{"formula": "B₂AsSb", "sg": "R3m", "case": "+1.6% isotropic strain within the (0001) plane", "xc": "WC", "energy relative to the unstrained cell [meV/atom]": 7.429, "mean in-plane stress, positive in tension [GPa]": 4.435}
{"formula": "epsilon-Cu₃Sn", "sg": "Pmmn", "case": "-1.2% isotropic strain within the (010) plane", "xc": "MACE-MPA-0 (machine-learned potential)", "energy relative to the unstrained cell [meV/atom]": 1.936, "mean in-plane stress, positive in tension [GPa]": -1.788}
{"formula": "Zr₂N₂O", "sg": "I4/mmm", "case": "+1.6% (001) biaxial strain, out-of-plane dimension fixed", "xc": "LAK", "energy relative to the unstrained cell [meV/atom]": 8.130, "mean in-plane stress, positive in tension [GPa]": 4.774}
{"formula": "AcCuOTe", "sg": "P4/nmm", "case": "-1% isotropic strain within the (001) plane", "xc": "r2SCAN", "energy relative to the unstrained cell [meV/atom]": 1.676, "mean in-plane stress, positive in tension [GPa]": -1.241}
{"formula": "CsVOBrCl3", "sg": "P1", "case": "-2% biaxial strain in the (100) plane", "xc": "LDA", "energy relative to the unstrained cell [meV/atom]": 1.506, "mean in-plane stress, positive in tension [GPa]": -0.515}
{"formula": "27R-SiC", "sg": "R3m", "case": "+3% uniaxial strain along [1-100]", "xc": "MEAM (force field)", "energy relative to the unstrained cell [meV/atom]": 10.40, "uniaxial stress, positive in tension [GPa]": 10.81}
{"formula": "CdSb-type zinc monoarsenide", "case": "under uniaxial strain of -1.6% in the [010] direction", "xc": "PET-MAD-S 1.6 (machine-learned potential)", "energy relative to the unstrained cell [meV/atom]": 1.865, "uniaxial stress, positive in tension [GPa]": -1.883}
{"formula": "ThSi2-type yttrium disilicide", "sg": "I4₁/amd", "case": "+1.5% isotropic strain within the (110) plane", "xc": "PET-OMat-S (machine-learned potential)", "energy relative to the unstrained cell [meV/atom]": 4.231, "mean in-plane stress, positive in tension [GPa]": 2.311}
{"formula": "CdI2-type silicon disulfide", "sg": "P3̄m1", "case": "under uniaxial strain of -0.5% in the [112̄0] direction", "xc": "rVV10", "energy relative to the unstrained cell [meV/atom]": 0.258, "uniaxial stress, positive in tension [GPa]": -0.893}
{"formula": "In₂TeS", "sg": "Pmn2₁", "case": "under uniaxial strain of +1% in the [001] direction", "xc": "PET-OMat-S (machine-learned potential)", "energy relative to the unstrained cell [meV/atom]": 0.494, "uniaxial stress, positive in tension [GPa]": 0.545}
{"formula": "silicon-III", "case": "-0.8% isotropic strain within the (001) plane", "xc": "SCAN", "energy relative to the unstrained cell [meV/atom]": 1.704, "mean in-plane stress, positive in tension [GPa]": -1.843}
{"formula": "Cs₂LiInF₆", "sg": "P3̄m1", "case": "sheared by +0.75% between the [112̄0] and [0001] axes", "xc": "r2SCAN+rVV10", "energy relative to the unstrained cell [meV/atom]": 0.025, "shear stress [GPa]": 0.059}
{"formula": "InAl₃N₃P", "sg": "Pm", "case": "-2.25% isotropic strain within the (001) plane", "xc": "SevenNet-0+D3(BJ) (machine-learned potential)", "energy relative to the unstrained cell [meV/atom]": 7.790, "mean in-plane stress, positive in tension [GPa]": -4.006}
{"formula": "zincblende cadmium selenide", "sg": "F4̄3m", "case": "-1% isotropic strain within the (110) plane", "xc": "PBEsol", "energy relative to the unstrained cell [meV/atom]": 1.571, "mean in-plane stress, positive in tension [GPa]": -0.761}
{"formula": "trigonal LN", "case": "+1% (112̄0) biaxial strain, out-of-plane dimension fixed", "xc": "PET-OMat-S (machine-learned potential)", "energy relative to the unstrained cell [meV/atom]": 1.608, "mean in-plane stress, positive in tension [GPa]": 2.332}
{"formula": "Cd₅ZnSSe₅", "sg": "R3", "case": "+1% (0001) biaxial strain, out-of-plane dimension fixed", "xc": "PBEsol", "energy relative to the unstrained cell [meV/atom]": 2.032, "mean in-plane stress, positive in tension [GPa]": 1.204}
{"formula": "CrSi2", "sg": "Fddd", "case": "+3% biaxial strain in the (001) plane", "xc": "GAM", "energy relative to the unstrained cell [meV/atom]": 31.94, "mean in-plane stress, positive in tension [GPa]": 15.50}
{"formula": "In₄AsSb₃", "sg": "Pmm2", "case": "+2% isotropic strain within the (001) plane", "xc": "PBEsol", "energy relative to the unstrained cell [meV/atom]": 4.389, "mean in-plane stress, positive in tension [GPa]": 1.070}
{"formula": "magnesium orthosilicate", "sg": "P3̄m1", "case": "under uniaxial strain of +1.2% in the [11̄00] direction", "xc": "r2SCAN", "energy relative to the unstrained cell [meV/atom]": 0.642, "uniaxial stress, positive in tension [GPa]": 1.615}
{"formula": "Zn4SSe2Te", "sg": "I-42m", "case": "-3% uniaxial strain along [001]", "xc": "Stillinger-Weber (force field)", "energy relative to the unstrained cell [meV/atom]": 4.632, "uniaxial stress, positive in tension [GPa]": -2.060}
{"formula": "Hg₃ZnSeTe₃", "sg": "Pmm2", "case": "+1.6% isotropic strain within the (001) plane", "xc": "GAM", "energy relative to the unstrained cell [meV/atom]": 1.688, "mean in-plane stress, positive in tension [GPa]": 0.526}
{"formula": "InBN₂", "sg": "P4̄m2", "case": "under uniaxial strain of -1.5% in the [001] direction", "xc": "MS2", "energy relative to the unstrained cell [meV/atom]": 2.296, "uniaxial stress, positive in tension [GPa]": -4.916}
{"formula": "Sr₂MgSb₂", "sg": "Cmc2₁", "case": "under uniaxial strain of -2.4% in the [001] direction", "xc": "AM05", "energy relative to the unstrained cell [meV/atom]": 1.387, "uniaxial stress, positive in tension [GPa]": -0.505}
{"formula": "Ag₂HgSnS₂Se₂", "sg": "Fmm2", "case": "-2.4% isotropic strain within the (001) plane", "xc": "PBEsol", "energy relative to the unstrained cell [meV/atom]": 4.132, "mean in-plane stress, positive in tension [GPa]": -1.083}